First-principles data

reaction OH* → H* + O* on Al/Rh-terminated RhAl(110) precovered with 5.9 Al(CH3) per nm², surface cell area 1.01 nm² by rev-vdW-DF2 (remark: this method missed its lab check on clean surfaces' barriers; an adsorbed state may be short-lived; the layer rearranges into a higher form than its reference, and a lower one may exist; only an estimate, as no saddle converged) -> activation energy of the reverse reaction from the separately adsorbed products 0.35 eV
elementary step HCOOH* → HCOO* + H* over Ru(101̄5) in the presence of 1.8 adsorbed PhEt molecules per nm², 1.69 nm² cell, PhEt: ethylbenzene by optB88-vdW//rev-vdW-DF2 (remark: the same calculation in rev-vdW-DF2 missed its lab check on clean surfaces' barriers) -> activation energy of the reverse reaction from the separately adsorbed products 2.16 eV
elementary step Si₂H₆(ads) + Br(ads) → SiH₃SiH₂(ads) + HBr(ads) on Si-terminated TaSi₂(101̄2) at a precoverage of 7.9 Br nm⁻², surface cell area 1.53 nm² by optB88-vdW//rev-vdW-DF2 (remark: the same calculation in rev-vdW-DF2 missed its lab check on clean surfaces' barriers; the surface itself rearranges; an adsorbed state may be short-lived; the layer has a lower arrangement that the search missed; the barrier may be too high, as the path starts above the reactants' lowest state; the layer rearranges into a higher form than its reference, and a lower one may exist; may include a further rebuilding of the surface) -> activation energy of the reverse reaction from the separately adsorbed products 1.18 eV
HCN(ads) → CH(ads) + N(ads) over N-precovered (12.1 per nm²) Al/Sc-terminated Al₃Sc(111), surface cell area 1.16 nm² by rev-vdW-DF2 (remark: this method missed its lab check on clean surfaces' barriers; the surface itself rearranges; the layer rearranges into a higher form than its reference, and a lower one may exist; the layer rearranges into a lower form than its reference; the layer has a lower arrangement that the search missed; may include a further rebuilding of the surface) -> activation energy of the reverse reaction from the separately adsorbed products 2.46 eV
*BH₃ → *BH₂ + *H on N(CH₃)₂*-precovered Mo(321), 3.6 N(CH₃)₂* nm⁻², surface cell area 1.11 nm² by rev-vdW-DF2 (remark: this method missed its lab check on clean surfaces' barriers; the layer rearranges into a higher form than its reference, and a lower one may exist) -> activation energy of the reverse reaction from the separately adsorbed products 0.57 eV
Si₂H₆* dissociation to SiH₃SiH₂* + H* on the (100) face of Ni-terminated δ-Ni₂Si, axes chosen so that b < a < c, carrying 5.7 Cl per nm², surface cell area 1.05 nm² by RPBE//rev-vdW-DF2 (remark: the layer rearranges into a higher form than its reference, and a lower one may exist; an adsorbate has partly split; the barrier may be too high, as the path starts above the reactants' lowest state; the saddle has no imaginary mode on a rigid slab) -> activation energy of the reverse reaction from the separately adsorbed products 0.78 eV
surface reaction CH₄* → CH₃* + H* over Si-terminated NbSi₂(101̄2) with a preadsorbed CH₃ density of 7.8 per nm², surface cell area 1.53 nm² by rev-vdW-DF2 (remark: this method missed its lab check on clean surfaces' barriers; the surface itself rearranges; the layer rearranges into a higher form than its reference, and a lower one may exist; may include a further rebuilding of the surface) -> activation energy of the reverse reaction from the separately adsorbed products 0.79 eV
reaction Ni(dmap)2* → Ni(CH3N(CH3)CH2C(CH3)O)(dmap)* + H* on Al/Ni-terminated NiAl(110) precovered with 4.9 Al(CH3) per nm², 1.64 nm² cell, dmap: 1-dimethylamino-2-propoxide by rev-vdW-DF2 (remark: this method missed its lab check on clean surfaces' barriers; close to its periodic image, so may depend on the cell's size; the barrier may be too high, as the path starts above the reactants' lowest state) -> activation energy of the reverse reaction from the separately adsorbed products 0.78 eV
surface step H₂O* + F* → HF* + OH* on an Rh(111) slab carrying 11.9 preadsorbed F atoms per nm², surface cell area 1.01 nm² by rev-vdW-DF2 (remark: this method missed its lab check on clean surfaces' barriers; an adsorbed state may be short-lived; the barrier may be too low, as DFT didn't follow the whole path) -> activation energy of the reverse reaction from the separately adsorbed products 1.22 eV
CO* → C* + O* at the Si-terminated NiSi₂(111) surface covered beforehand by 15.6 Si per square nanometre, surface cell area 1.15 nm² by rev-vdW-DF2 (remark: this method missed its lab check on clean surfaces' barriers; the surface itself rearranges; an adsorbed state may be short-lived; the barrier may be too high, as the path starts above the reactants' lowest state) -> activation energy of the reverse reaction from the separately adsorbed products 1.19 eV
decomposition of CHCHC* to CHC* + CH* on Si-covered Ru/Si-terminated RuSi(110) (CsCl structure type) at 14.4 Si/nm², surface cell area 0.97 nm² by rev-vdW-DF2 (remark: this method missed its lab check on clean surfaces' barriers; the surface itself rearranges; an adsorbed state may be short-lived; the barrier may be far too high, as the path may not begin at the reactant's lowest pose; the products may have a lower form, or attract) -> activation energy of the reverse reaction from the separately adsorbed products 2.00 eV
the reaction AlH(CH3)2* → Al(CH3)2* + H* on Al-terminated RuAl(100) precovered with 1.9 PF3 per nm², 1.07 nm² cell by r2SCAN+rVV10//rev-vdW-DF2 (remark: the same calculation in rev-vdW-DF2 missed its lab check on clean surfaces' barriers) -> activation energy of the reverse reaction from the separately adsorbed products 0.69 eV, transition-state energy relative to the gas-phase reactant -1.38 eV, ETS(covered) − ETS(clean), both relative to the gas phase -0.42 eV
surface reaction CH₃OH(ads) → CH₃(ads) + OH(ads) on CO-covered Ir(111) (3.9 CO per nm²), surface cell area 1.03 nm² by RPBE//rev-vdW-DF2 -> activation energy of the reverse reaction from the separately adsorbed products 1.86 eV, transition-state energy relative to the gas-phase reactant 2.39 eV, ETS(covered) − ETS(clean), both relative to the gas phase 0.16 eV
the reaction Si3H8* → SiH3SiH2SiH2* + H* on Si-terminated C54-TiSi2(111) precovered with 3.7 N(CH3)2 per nm², 1.36 nm² cell by optB88-vdW//rev-vdW-DF2 (remark: the same calculation in rev-vdW-DF2 missed its lab check on clean surfaces' barriers; the layer rearranges into a higher form than its reference, and a lower one may exist; an adsorbed state may be short-lived; the surface itself rearranges) -> activation energy of the reverse reaction from the separately adsorbed products 1.22 eV
reaction H2* + I* → HI* + H* on Al-terminated Al3Ti(110) precovered with 6.4 I per nm², surface cell area 1.4 nm² by RPBE//rev-vdW-DF2 (remark: the layer has a lower arrangement that the search missed; the surface itself rearranges; a reactant or product has no intact minimum) -> activation energy of the reverse reaction from the separately adsorbed products 1.23 eV
dissociation of adsorbed CO into C* and O* on Co/Si-terminated CoSi(100) precovered with 3.4 CO nm⁻², surface cell area 1.17 nm² by rev-vdW-DF2 (remark: this method missed its lab check on clean surfaces' barriers; the surface itself rearranges) -> activation energy of the reverse reaction from the separately adsorbed products 1.27 eV
elementary step SiH₃CH₃* → SiH₂CH₃* + H* on the Si termination of tetragonal MoSi₂(112) at 6.5 nm⁻² Br precoverage, surface cell area 1.24 nm² by r2SCAN+rVV10//rev-vdW-DF2 (remark: the same calculation in rev-vdW-DF2 missed its lab check on clean surfaces' barriers; the surface itself rearranges; the layer rearranges into a higher form than its reference, and a lower one may exist; the layer has a lower arrangement that the search missed) -> activation energy of the reverse reaction from the separately adsorbed products 1.24 eV
the reaction SiH2Cl2* → SiH2Cl* + Cl* on Si-terminated Mo3Si(110) precovered with 5.9 I per nm², 1.35 nm² cell by optB88-vdW//rev-vdW-DF2 (remark: the same calculation in rev-vdW-DF2 missed its lab check on clean surfaces' barriers; the saddle has no imaginary mode on a rigid slab; the layer rearranges into a higher form than its reference, and a lower one may exist; DFT didn't follow the whole path) -> activation energy of the reverse reaction from the separately adsorbed products 0.52 eV
elementary step WO₂Cl₂* → WO₂Cl* + Cl* on the Si termination of tetragonal WSi₂(112) at 12.9 nm⁻² O precoverage, surface cell area 1.24 nm² by rev-vdW-DF2 (remark: this method missed its lab check on clean surfaces' barriers; the surface itself rearranges; the layer rearranges into a higher form than its reference, and a lower one may exist; may include a further rebuilding of the surface) -> activation energy of the reverse reaction from the separately adsorbed products 2.19 eV
surface reaction Si₃H₈* + Cl* → SiH₃SiH₂SiH₂* + HCl* on an Ni/Si-terminated NiSi(111) slab precovered with 6.9 Cl adatoms per nm², surface cell area 1.16 nm² by RPBE//rev-vdW-DF2 (remark: the surface itself rearranges) -> activation energy of the reverse reaction from the separately adsorbed products 1.27 eV
reaction C2H2* → 2 CH* on Al-terminated θ-CuAl2(001) precovered with 5.5 N per nm², surface cell area 1.46 nm² by optB88-vdW//rev-vdW-DF2 (remark: the same calculation in rev-vdW-DF2 missed its lab check on clean surfaces' barriers; the surface itself rearranges; the barrier may be too high, as the path starts above the reactants' lowest state; the layer rearranges into a higher form than its reference, and a lower one may exist) -> activation energy of the reverse reaction from the separately adsorbed products 2.62 eV
reaction SiH2I2* → SiH2I* + I* on Si-terminated CoSi2(111) precovered with 2.7 Me-amd per nm², 1.49 nm² cell, Me-amd: N,N'-dimethylacetamidinate by r2SCAN+rVV10//rev-vdW-DF2 (remark: the same calculation in rev-vdW-DF2 missed its lab check on clean surfaces' barriers; the layer rearranges into a lower form than its reference; an adsorbed state may be short-lived; the layer has a lower arrangement that the search missed; the barrier may be too low, as DFT didn't follow the whole path) -> activation energy of the reverse reaction from the separately adsorbed products 1.84 eV
reaction Rh(Cp)* → Rh(cyclo[CCHCHCHCH])* + H* on Si-terminated MnP-type RhSi(011) (axes b < a < c) precovered with 15.2 Si per nm², surface cell area 1.58 nm² by RPBE//rev-vdW-DF2 (remark: the surface itself rearranges; an adsorbed state may be short-lived) -> activation energy of the reverse reaction from the separately adsorbed products 1.98 eV
elementary step Si₂H₆* → SiH₃SiH₂* + H* on the F-precovered (5.1 per nm²) Si-terminated IrSi(011) surface, axes b < a < c, surface cell area 1.57 nm² by rev-vdW-DF2 (remark: this method missed its lab check on clean surfaces' barriers; a bond is so stretched that an adsorbate may be little more than its pieces) -> activation energy of the reverse reaction from the separately adsorbed products 1.92 eV